Calculated properties

compound & space group & system & functional & result \\
\hline
IrSb2 (210) & Pa-3 & - & r2SCAN+rVV10 & surface energy per unit area 1.34 J m⁻² \\
MgSi2O5 & Cmme & - & r2SCAN meta-GGA & V/N 14.6 Å³ per atom \\
SrNb2O4 & Pbcm & without spin polarization & r2SCAN meta-GGA & V/N 13.4 Å³ per atom \\
NdCuO3 & Pnma & - & r2SCAN meta-GGA & shear elastic modulus 55 GPa; elastic modulus 141 GPa \\